Calculated properties

| Formula | Symmetry | System | Functional | Calculated E_LUMO − E_HOMO [eV] |
|---|---|---|---|---|
| In7GaAs6Sb2 | Pm | neutral O interstitial, 32-atom cell | SOGGA | 0.000 |